1. Mn2 Si1 V1(110) slab (space group Fm-3m), 5.9 Å film: CHGNet 0.3.0 (machine-learned potential) surface energy σ 1.42 J/m²
2. CrB-type NiB(001) slab, 8.9 Å film: PBE DOS within ~0.2 eV of EF 0.321 states/eV per atom